alpha-Al2O3 (R-3c), Ge on Al's site next to interstitial O, charge 0, spin 1/2, about C1 symmetry; r²SCAN on HSE06 geometries (remark: this charge is never the stable one); integrated spin density summed over all Al sites: -0.01 electrons; integrated spin density summed over all Ge sites: -0.01 electrons; integrated spin density summed over all O sites: 1.02 electrons
bare Cu(111), C atom (bonded to 3 H and C) of intact adsorbed HNEtMe, coverage 1.14 per nm²; PBEsol ΔSCF on r²SCAN+rVV10 geometries (remark: its lab check passed, but had no case like this; the hole is probably overscreened in this small cell); EB(C 1s) (EF = 0, calibrated to one experimental line): 284.84 eV